Relaxed structures from a DFT study of these cases:
- tricarbonyl(trimethylenemethane)ruthenium adsorbed on a full inhibitor layer of aniline (bound by aniline → C6H6N* + H*; 3.6 per nm²) on bare CoSi2(111), ending in a Si-Co-Si trilayer
- the reaction Ru(tmm)(CO)3 → Ru(tmm)(CO)2* + CO* (Ru(tmm)(CO)3 = tricarbonyl(trimethylenemethane)ruthenium) at a full inhibitor layer of aniline (bound by aniline → C6H6N* + H*; 3.6 per nm²) on bare CoSi2(111), ending in a Si-Co-Si trilayer
- the reaction [C6H6N]* + Ru(tmm)(CO)3 → [C6H6N]Ru(tmm)(CO)2* + CO (Ru(tmm)(CO)3 = tricarbonyl(trimethylenemethane)ruthenium) at a full inhibitor layer of aniline (bound by aniline → C6H6N* + H*; 3.6 per nm²) on bare CoSi2(111), ending in a Si-Co-Si trilayer
- the reaction [C6H6N]* + Ru(tmm)(CO)3 → [C6H6N]Ru(tmm)(CO)2* + CO (Ru(tmm)(CO)3 = tricarbonyl(trimethylenemethane)ruthenium) at a full inhibitor layer of aniline (bound by aniline → C6H6N* + H*; 3.6 per nm²), less one molecule per cell, on bare CoSi2(111), ending in a Si-Co-Si trilayer

They can include metastable forms and reference structures, such as a clean host or a free molecule. Learned potentials proposed many of the starting structures, and made any amorphous part.

A slab (C31Co27H34N4O3RuSi54), relaxed in r2SCAN+rVV10 with the first 27 atoms held:
154
Lattice="11.2586 0 0 -5.6293 9.7502 0 0 0 30" pbc="T T F"
Si 0 0 6
Si 3.753 0 6
Si 7.506 0 6
Si -1.876 3.25 6
Si 1.876 3.25 6
Si 5.629 3.25 6
Si -3.753 6.5 6
Si 0 6.5 6
Si 3.753 6.5 6
Co 0 2.167 6.766
Co 3.753 2.167 6.766
Co 7.506 2.167 6.766
Co -1.876 5.417 6.766
Co 1.876 5.417 6.766
Co 5.629 5.417 6.766
Co -3.753 8.667 6.766
Co 0 8.667 6.766
Co 3.753 8.667 6.766
Si 1.876 1.083 7.532
Si 5.629 1.083 7.532
Si 9.382 1.083 7.532
Si 0 4.333 7.532
Si 3.753 4.333 7.532
Si 7.506 4.333 7.532
Si -1.876 7.583 7.532
Si 1.876 7.583 7.532
Si 5.629 7.583 7.532
Si 0.009 2.168 9.027
Si 3.743 2.186 9.034
Si 7.502 2.166 9.042
Si -1.873 5.424 9.032
Si 1.873 5.406 9.028
Si 5.655 5.415 9.033
Si -3.763 8.671 9.028
Si -0.001 8.666 9.035
Si 3.763 8.674 9.031
Co 3.774 4.351 9.849
Co -1.882 7.595 9.842
Co 1.887 7.575 9.827
Co 1.879 1.089 9.859
Co 5.605 1.089 9.854
Co 9.396 1.098 9.855
Co -0.012 4.319 9.853
Co 7.532 4.322 9.878
Co 5.623 7.576 9.863
Si 0.003 0.003 10.632
Si 7.509 0.002 10.567
Si 1.884 3.26 10.613
Si 5.636 3.255 10.644
Si -3.751 6.497 10.627
Si 0 6.493 10.605
Si -1.856 3.24 10.692
Si 3.744 6.509 10.654
Si -1.894 9.749 10.658
Si 1.871 1.148 12.124
Si 5.555 1.074 12.121
Si 9.412 1.09 12.127
Si -0.017 4.303 12.132
Si 7.568 4.29 12.144
Si 3.801 4.397 12.1
Si 5.604 7.544 12.117
Si -1.854 7.607 12.096
Si 1.881 7.594 12.088
Co 7.467 0.025 12.845
Co 1.931 3.313 12.927
Co -0.017 6.512 12.913
Co 5.642 3.259 13.013
Co 7.51 6.458 12.991
Co 5.629 9.724 12.981
Co -1.817 3.217 13.121
Co 3.715 6.522 13.074
Co -1.931 9.732 13.059
Si -3.772 8.611 13.406
Si 7.443 2.119 13.549
Si 3.767 2.234 13.547
Si -1.825 5.434 13.509
Si 1.797 5.458 13.477
Si 0.033 8.643 13.524
Si 3.666 8.736 13.49
Si 5.666 5.403 13.568
Si 0.137 2.148 13.738
H 1.982 3.959 14.375
H -3.643 7.191 14.371
H -5 9.248 14.383
H 6.082 3.067 14.455
N 3.504 1.045 14.864
N 8.597 2.412 14.9
N 4.549 5.891 14.898
H 9.093 1.531 15.026
H 2.507 1.06 15.089
H 3.992 5.099 15.214
N 0.363 1.897 15.49
H -0.096 4.533 15.546
H 7.577 4.85 15.547
H 0.32 0.93 15.792
C 4.616 6.865 15.947
C 4.227 0.659 16.041
H 6.749 6.893 16.066
H 2.478 7.028 16.079
H -2.27 8.446 16.057
C 8.488 3.011 16.181
H 5.238 2.533 16.282
C 0.385 4.143 16.435
C 7.96 4.284 16.388
C 0.665 2.774 16.527
C 5.83 7.3 16.462
C 3.426 7.359 16.49
C -1.631 9.145 16.589
C 5.081 1.543 16.687
H 9.358 1.29 17.116
C 8.968 2.289 17.275
H 0.412 6.044 17.404
C 0.654 4.99 17.501
C 5.863 8.241 17.487
C 3.461 8.278 17.527
C 1.238 2.288 17.71
C 7.979 4.839 17.662
H 1.481 1.232 17.788
O 4.578 4.457 17.8
H 7.583 5.836 17.814
C -1.028 8.782 17.784
C 5.701 1.168 17.875
H -4.436 8.565 17.878
H 2.529 8.655 17.933
C 4.682 8.733 18.026
H -1.223 7.802 18.206
H 6.369 1.869 18.361
C -0.169 9.668 18.432
C 8.991 2.852 18.541
C 8.508 4.139 18.739
C 1.196 4.498 18.683
C 1.483 3.139 18.776
H 4.71 9.459 18.83
C 4.731 4.803 18.877
H 9.409 2.289 19.368
H 0.309 9.38 19.362
H 1.389 5.159 19.519
H 1.909 2.735 19.687
H 8.549 4.599 19.719
O -3.955 7.244 20.321
C 6.396 6.553 20.438
H 6.191 2.765 20.745
Ru 4.953 5.337 20.707
C 3.55 6.633 20.701
O 2.703 7.403 20.743
H 3.76 2.76 20.965
C 6.223 3.624 21.405
C 3.825 3.623 21.616
H 7.204 3.921 21.753
H 2.915 3.912 22.126
C 5.086 3.915 22.221
C 5.151 5.154 22.932
H 6.107 5.485 23.318
H 4.277 5.488 23.477

A slab (C31Co27H34N4O3RuSi54), relaxed in r2SCAN+rVV10 with the first 27 atoms held:
154
Lattice="11.2586 0 0 -5.6293 9.7502 0 0 0 30" pbc="T T F"
Si 0 0 6
Si 3.753 0 6
Si 7.506 0 6
Si -1.876 3.25 6
Si 1.876 3.25 6
Si 5.629 3.25 6
Si -3.753 6.5 6
Si 0 6.5 6
Si 3.753 6.5 6
Co 0 2.167 6.766
Co 3.753 2.167 6.766
Co 7.506 2.167 6.766
Co -1.876 5.417 6.766
Co 1.876 5.417 6.766
Co 5.629 5.417 6.766
Co -3.753 8.667 6.766
Co 0 8.667 6.766
Co 3.753 8.667 6.766
Si 1.876 1.083 7.532
Si 5.629 1.083 7.532
Si 9.382 1.083 7.532
Si 0 4.333 7.532
Si 3.753 4.333 7.532
Si 7.506 4.333 7.532
Si -1.876 7.583 7.532
Si 1.876 7.583 7.532
Si 5.629 7.583 7.532
Si 0.009 2.168 9.028
Si 3.743 2.185 9.034
Si 7.502 2.165 9.042
Si -1.875 5.426 9.031
Si 1.871 5.406 9.028
Si 5.656 5.415 9.034
Si -3.764 8.671 9.029
Si -0.002 8.664 9.035
Si 3.762 8.674 9.033
Co 5.604 1.087 9.85
Co 3.771 4.352 9.847
Co -1.885 7.597 9.845
Co 1.885 7.575 9.827
Co 1.878 1.089 9.863
Co 9.397 1.099 9.857
Co -0.016 4.321 9.853
Co 7.533 4.321 9.88
Co 5.623 7.575 9.865
Si 0.002 0.001 10.634
Si 7.509 0.004 10.565
Si 1.88 3.261 10.609
Si 5.635 3.255 10.638
Si -0.003 6.495 10.605
Si 7.506 6.495 10.631
Si 3.735 -0.001 10.663
Si -1.857 3.24 10.697
Si 3.744 6.51 10.652
Si 1.869 1.144 12.129
Si 5.56 1.071 12.114
Si 9.415 1.094 12.134
Si -0.024 4.308 12.132
Si 7.567 4.288 12.148
Si 3.798 4.396 12.097
Si 5.607 7.542 12.12
Si -1.859 7.607 12.099
Si 1.885 7.594 12.085
Co 7.472 0.027 12.844
Co 1.919 3.316 12.921
Co -0.02 6.517 12.913
Co 5.642 3.25 13.003
Co 7.508 6.456 12.998
Co 5.631 9.718 12.982
Co -1.82 3.222 13.13
Co 3.715 6.518 13.07
Co -1.924 9.731 13.073
Si -3.767 8.611 13.425
Si 3.756 2.239 13.517
Si -1.825 5.437 13.522
Si 1.791 5.461 13.474
Si 0.041 8.649 13.507
Si 3.666 8.733 13.493
Si 7.441 2.116 13.563
Si 5.663 5.393 13.563
Si 0.135 2.145 13.739
H 1.968 3.96 14.37
H -3.637 7.187 14.38
H -5.009 9.239 14.386
H 6.043 2.997 14.455
N 3.547 1.075 14.863
N 8.594 2.423 14.913
N 4.542 5.865 14.894
H 9.106 1.551 15.038
H 2.564 1.09 15.14
H 3.961 5.08 15.18
N 0.349 1.879 15.491
H -0.124 4.507 15.61
H 7.452 4.8 15.588
H 0.319 0.908 15.78
H -1.376 8.484 15.931
C 4.365 0.875 16.029
C 4.605 6.829 15.953
H 6.74 6.873 16.067
H 2.467 6.992 16.078
C 8.452 3.002 16.201
H 4.589 2.974 16.411
C 7.841 4.234 16.426
C 0.705 2.743 16.522
C 0.422 4.112 16.459
C 3.414 7.328 16.488
C 5.819 7.278 16.457
C -0.991 9.336 16.482
C 4.828 1.972 16.749
H 9.419 1.322 17.114
C 8.955 2.286 17.289
H 0.552 6.009 17.423
C 0.791 4.954 17.499
C 5.847 8.247 17.455
C 3.448 8.275 17.499
C -0.233 9.154 17.633
H 1.59 1.189 17.718
C 1.358 2.249 17.661
C 7.754 4.735 17.72
H -4.456 8.588 17.835
C 5.583 1.785 17.9
H 7.256 5.681 17.891
H 2.517 8.67 17.888
H -0.028 8.149 17.983
C 4.666 8.751 17.979
C 5.875 0.5 18.341
H 5.951 2.647 18.442
C 8.888 2.8 18.573
C 1.445 4.461 18.623
C 1.718 3.098 18.697
C 8.282 4.031 18.797
H 4.69 9.51 18.752
H -2.539 7.641 18.988
H 6.467 0.356 19.237
H -2.612 9.457 19.264
H 9.314 2.239 19.398
H 1.738 5.125 19.427
H 2.228 2.692 19.564
C -2.553 8.464 19.694
H 8.204 4.43 19.801
O 5.618 5.954 20.219
C 6.267 6.772 20.688
H -1.906 6.139 20.818
C -1.871 8.301 20.941
O -0.11 0.754 21.01
C -5.063 9.594 21.176
H 3.506 0.63 21.493
C -1.94 6.985 21.493
Ru -3.878 8.126 21.461
C -2.055 9.368 21.872
H -1.553 6.816 22.49
H -1.669 9.259 22.877
C -4.372 7.797 23.281
O 6.628 7.602 24.377

A slab (C25Co27H27N3O3RuSi54), relaxed in r2SCAN+rVV10 with the first 27 atoms held:
140
Lattice="11.2586 0 0 -5.6293 9.7502 0 0 0 27.5" pbc="T T F"
Si 0 0 6
Si 3.753 0 6
Si 7.506 0 6
Si -1.876 3.25 6
Si 1.876 3.25 6
Si 5.629 3.25 6
Si -3.753 6.5 6
Si 0 6.5 6
Si 3.753 6.5 6
Co 0 2.167 6.766
Co 3.753 2.167 6.766
Co 7.506 2.167 6.766
Co -1.876 5.417 6.766
Co 1.876 5.417 6.766
Co 5.629 5.417 6.766
Co -3.753 8.667 6.766
Co 0 8.667 6.766
Co 3.753 8.667 6.766
Si 1.876 1.083 7.532
Si 5.629 1.083 7.532
Si 9.382 1.083 7.532
Si 0 4.333 7.532
Si 3.753 4.333 7.532
Si 7.506 4.333 7.532
Si -1.876 7.583 7.532
Si 1.876 7.583 7.532
Si 5.629 7.583 7.532
Si 0.014 2.152 9.017
Si 3.751 2.166 9.037
Si -1.864 5.393 9.039
Si 1.871 5.376 9.031
Si 5.631 5.387 9.039
Si -3.783 8.693 9.02
Si 0.028 8.673 9.037
Si 3.746 8.718 9.023
Si 7.507 2.187 9.059
Co 3.759 4.323 9.847
Co -1.864 7.596 9.791
Co 1.906 7.57 9.79
Co 5.574 7.583 9.806
Co 1.876 1.078 9.855
Co 5.629 1.077 9.864
Co 9.397 1.133 9.898
Co -0.019 4.286 9.889
Co 7.542 4.343 10.028
Si -3.766 6.575 10.4
Si 0.02 6.492 10.497
Si 1.901 9.733 10.548
Si 1.884 3.225 10.649
Si 3.729 6.473 10.628
Si -1.884 9.736 10.645
Si 5.619 9.748 10.632
Si 5.627 3.231 10.655
Si -1.841 3.228 10.755
Si 5.555 7.51 12.046
Si 1.902 7.578 12.047
Si 5.566 1.038 12.147
Si 1.873 1.065 12.117
Si 3.763 4.326 12.087
Si -1.859 7.518 12.058
Si 9.438 1.119 12.235
Si 0 4.242 12.183
Si 7.63 4.108 12.352
Co 7.467 6.356 12.62
Co 0.012 6.469 12.743
Co 7.492 0.014 12.809
Co 1.956 3.204 12.988
Co 5.601 3.165 12.995
Co -1.939 9.622 13.008
Co 5.628 9.649 12.955
Co 3.68 6.494 13.056
Si -3.793 8.454 13.293
Co -1.674 3.206 13.421
Si 1.782 5.396 13.437
Si 5.644 5.362 13.411
Si 0.045 8.579 13.398
Si 3.668 8.691 13.474
Si 3.783 2.096 13.625
Si -1.873 5.544 13.669
Si 7.522 2.091 13.792
Si 0.302 1.943 13.912
H -5.002 9.05 14.3
H 1.904 3.931 14.373
H 5.134 2.943 14.463
N 4.531 5.777 14.783
N 3.507 0.803 14.864
C -0.958 3.583 15.042
H 4.006 4.927 14.976
H 2.501 0.855 15.083
H 6.912 5.29 15.165
H 6.181 0.465 15.365
N 0.705 1.405 15.602
C -1.947 6.043 15.553
H -2.443 7.017 15.576
O -0.084 4.109 15.652
H 0.132 0.592 15.799
H 6.509 7.381 15.78
Ru 8.375 2.869 15.937
H -0.924 6.189 15.892
C 4.136 0.139 15.951
H 2.737 3.14 16.039
C 4.551 6.522 16.002
C -0.115 9.707 16.048
C 7.229 4.812 16.08
C 9.042 1.153 16.211
O 9.255 0.032 16.408
C 5.642 7.281 16.42
C -2.709 5.116 16.459
H 2.584 5.816 16.513
C 1.103 1.988 16.825
H 6.448 4.679 16.817
C 3.448 6.384 16.848
C 2.207 2.841 16.933
C -2.314 9.309 16.922
H -3.385 9.446 16.852
C 6.963 2.44 17.099
H 1.497 8.782 17.106
C 0.423 8.922 17.065
C -2.17 4.394 17.547
C 5.642 7.844 17.69
H -1.108 4.445 17.753
O 6.149 2.285 17.894
C -1.772 8.551 17.948
H -0.387 0.93 17.962
C 0.46 1.601 18.01
C -0.399 8.339 18.018
H -4.754 8.406 18.025
C 3.457 6.953 18.112
C 2.648 3.284 18.17
H 3.52 3.925 18.221
H 8.446 4.156 18.386
C 4.56 7.679 18.545
H -2.43 8.103 18.684
H 2.599 6.815 18.761
H 0.021 7.727 18.807
C 0.904 2.05 19.245
C 2.002 2.897 19.338
H 4.575 8.118 19.535
H 0.384 1.73 20.141
H 2.358 3.238 20.302

A slab (C25Co27H27N3O3RuSi54), relaxed in r2SCAN+rVV10 with the first 27 atoms held:
140
Lattice="11.2586 0 0 -5.6293 9.7502 0 0 0 27.5" pbc="T T F"
Si 0 0 6
Si 3.753 0 6
Si 7.506 0 6
Si -1.876 3.25 6
Si 1.876 3.25 6
Si 5.629 3.25 6
Si -3.753 6.5 6
Si 0 6.5 6
Si 3.753 6.5 6
Co 0 2.167 6.766
Co 3.753 2.167 6.766
Co 7.506 2.167 6.766
Co -1.876 5.417 6.766
Co 1.876 5.417 6.766
Co 5.629 5.417 6.766
Co -3.753 8.667 6.766
Co 0 8.667 6.766
Co 3.753 8.667 6.766
Si 1.876 1.083 7.532
Si 5.629 1.083 7.532
Si 9.382 1.083 7.532
Si 0 4.333 7.532
Si 3.753 4.333 7.532
Si 7.506 4.333 7.532
Si -1.876 7.583 7.532
Si 1.876 7.583 7.532
Si 5.629 7.583 7.532
Si 0.01 2.14 9.049
Si 7.507 2.144 9.031
Si 3.762 2.16 9.047
Si -1.867 5.428 9.034
Si 1.886 5.433 9.032
Si 5.622 5.432 9.035
Si -3.762 8.673 9.031
Si 0.013 8.66 9.022
Si 3.758 8.662 9.014
Co 0.013 4.325 9.819
Co 7.503 4.331 9.802
Co -1.873 7.604 9.827
Co 1.893 1.075 9.881
Co 5.635 1.054 9.891
Co 9.39 1.056 9.877
Co 3.753 4.344 9.853
Co 1.896 7.601 9.87
Co 5.614 7.594 9.871
Si -1.867 3.249 10.562
Si 1.875 3.243 10.636
Si 5.631 3.25 10.598
Si -3.751 6.503 10.588
Si 0 6.498 10.589
Si 1.893 9.747 10.645
Si 0.019 0.005 10.674
Si 3.752 6.504 10.665
Si -1.882 9.742 10.697
Si 7.545 4.328 12.046
Si -0.014 4.307 12.102
Si 3.783 4.38 12.105
Si -1.883 7.578 12.088
Si 1.882 7.608 12.138
Si 5.643 7.554 12.135
Si 5.63 1.044 12.16
Si 1.877 1.107 12.164
Si 9.443 1.074 12.157
Co 5.629 3.243 12.923
Co 9.386 3.229 12.851
Co -0.012 6.491 12.876
Co 7.508 6.467 12.893
Co 1.879 3.262 12.983
Co 0.02 0.016 13.08
Co 3.72 6.512 13.093
Co -1.891 9.703 13.096
Co 7.496 0.006 13.247
Si 3.762 2.222 13.522
Si 7.543 2.247 13.46
Si -1.877 5.392 13.514
Si 1.785 5.434 13.468
Si -3.761 8.558 13.533
Si -0.039 8.55 13.548
Si 3.796 8.671 13.496
Si 5.726 5.382 13.566
Si -0.044 2.275 13.821
H 6.232 2.936 14.336
H 1.931 3.941 14.392
H -4.949 9.4 14.479
N 3.637 1.042 14.858
N 4.537 5.745 14.857
C 7.691 0.094 14.962
H 3.984 4.909 15.04
H 2.671 0.986 15.183
N -0.211 2.304 15.709
H -0.844 1.516 15.859
C 4.485 0.833 16.001
O 7.899 0.146 16.1
H 5.076 2.887 16.125
O 7.096 4.222 16.119
C 4.611 6.505 16.071
H 6.752 6.606 16.11
H -1.613 8.493 16.153
C 8.196 3.922 16.333
H 2.47 6.594 16.27
H 1.64 4.125 16.368
C 5.14 1.91 16.581
C 0.912 2.111 16.576
C 5.836 6.847 16.633
C -1.101 9.332 16.613
C 3.425 6.817 16.737
C -0.645 5.339 16.839
O -0.09 6.35 16.765
C 1.775 3.177 16.871
H 0.426 0.07 17.025
Ru -1.456 3.697 17.246
C 1.075 0.907 17.26
C 5.815 1.748 17.78
C -0.43 9.18 17.819
C 2.687 3.072 17.904
C 5.867 7.45 17.884
C 3.467 7.438 17.977
H 3.308 3.927 18.15
H 6.29 2.61 18.231
C 1.989 0.816 18.309
H -4.43 7.678 18.33
H -0.41 8.208 18.294
C 5.838 0.512 18.409
H 9.913 1.163 18.539
H 8.165 1.714 18.511
H 2.538 7.69 18.474
C 9.206 1.986 18.573
C 4.691 7.746 18.563
C 2.774 1.902 18.656
H -3.559 9.642 18.869
H 7.671 4.182 18.965
C 8.745 4.322 19.022
H 0.439 2.693 19.215
C -1.661 3.183 19.245
C -0.281 3.497 19.209
H 6.356 0.39 19.354
H -2.202 5.278 19.427
H 3.464 1.835 19.486
H 4.726 8.223 19.535
H 0.054 4.454 19.591

A slab (C24Co27H27N3O2RuSi54), relaxed in r2SCAN+rVV10 with the first 27 atoms held:
138
Lattice="11.2586 0 0 -5.6293 9.7502 0 0 0 27.5" pbc="T T F"
Si 0 0 6
Si 3.753 0 6
Si 7.506 0 6
Si -1.876 3.25 6
Si 1.876 3.25 6
Si 5.629 3.25 6
Si -3.753 6.5 6
Si 0 6.5 6
Si 3.753 6.5 6
Co 0 2.167 6.766
Co 3.753 2.167 6.766
Co 7.506 2.167 6.766
Co -1.876 5.417 6.766
Co 1.876 5.417 6.766
Co 5.629 5.417 6.766
Co -3.753 8.667 6.766
Co 0 8.667 6.766
Co 3.753 8.667 6.766
Si 1.876 1.083 7.532
Si 5.629 1.083 7.532
Si 9.382 1.083 7.532
Si 0 4.333 7.532
Si 3.753 4.333 7.532
Si 7.506 4.333 7.532
Si -1.876 7.583 7.532
Si 1.876 7.583 7.532
Si 5.629 7.583 7.532
Si 7.505 2.143 9.04
Si 0.019 2.15 9.046
Si 3.747 2.173 9.044
Si -1.868 5.428 9.042
Si 1.881 5.42 9.026
Si 5.62 5.436 9.044
Si -3.764 8.674 9.037
Si 0.018 8.661 9.034
Si 3.757 8.666 9.022
Co 9.404 1.068 9.849
Co 0.01 4.323 9.83
Co 7.504 4.332 9.812
Co -1.873 7.605 9.828
Co 1.898 7.58 9.838
Co 1.889 1.076 9.886
Co 5.613 1.066 9.855
Co 3.748 4.351 9.856
Co 5.613 7.596 9.879
Si -1.868 3.24 10.574
Si 1.877 3.244 10.644
Si 5.626 3.249 10.599
Si -3.753 6.505 10.593
Si 0.005 6.503 10.596
Si 1.887 9.748 10.625
Si 0.011 0.008 10.686
Si 3.752 6.509 10.679
Si -1.883 9.743 10.697
Si 5.611 1.062 12.128
Si 9.445 1.064 12.142
Si -0.008 4.313 12.115
Si 7.546 4.302 12.074
Si 3.785 4.386 12.115
Si -1.866 7.59 12.102
Si 1.905 7.594 12.108
Si 1.875 1.111 12.174
Si 5.61 7.576 12.16
Co 7.497 0.009 12.924
Co -1.866 3.23 12.868
Co 5.63 3.249 12.923
Co -0.011 6.499 12.88
Co 7.506 6.469 12.885
Co 1.886 3.266 12.989
Co 0.024 0.021 13.081
Co 3.727 6.51 13.096
Co -1.893 9.7 13.083
Si 3.771 2.215 13.533
Si 7.539 2.152 13.499
Si -1.873 5.401 13.508
Si 1.787 5.448 13.486
Si -3.772 8.563 13.53
Si 0.055 8.609 13.541
Si 5.724 5.388 13.57
Si 3.697 8.729 13.574
Si -0.034 2.262 13.826
H 6.221 2.965 14.323
H 1.919 3.949 14.394
H -4.966 9.377 14.488
N 3.677 1.013 14.857
N 4.551 5.775 14.869
H 3.998 4.944 15.071
H 2.723 0.944 15.214
N -0.159 2.262 15.722
H -0.78 1.463 15.864
C 4.572 0.768 15.954
H 5.218 2.803 16.083
O 7.189 4.171 16.118
C 4.643 6.552 16.073
H -1.576 8.439 16.101
H 6.781 6.482 16.18
H 2.51 6.815 16.198
C 8.277 3.849 16.357
H 1.718 4.074 16.355
C 5.292 1.814 16.509
C -1.012 9.255 16.541
C 0.984 2.061 16.559
O -0.019 6.263 16.668
C 5.873 6.802 16.671
C 3.464 6.971 16.692
C 1.864 3.118 16.838
C -0.578 5.262 16.798
H 0.498 0.02 17.009
C 1.16 0.85 17.229
Ru -1.371 3.632 17.268
C 6.045 1.61 17.653
C -0.272 9.062 17.7
C 2.815 2.993 17.834
C 5.914 7.415 17.918
C 3.519 7.599 17.929
H 6.572 2.45 18.084
H 3.452 3.84 18.066
C 2.109 0.741 18.245
H -0.257 8.085 18.162
C 6.072 0.362 18.26
H 6.876 7.57 18.393
H 2.598 7.926 18.397
H 10.092 1.134 18.637
C 2.921 1.814 18.57
C 4.745 7.812 18.554
H 8.332 1.644 18.671
C 9.368 1.942 18.666
H -3.428 9.56 18.791
H 7.796 4.106 19.046
C -2.392 4.278 19.063
H 6.64 0.208 19.172
H 0.603 2.714 19.202
C -0.132 3.505 19.197
C -1.503 3.167 19.288
H 3.648 1.73 19.367
H -2.093 5.252 19.433
H 0.198 4.478 19.54
H 4.786 8.292 19.525
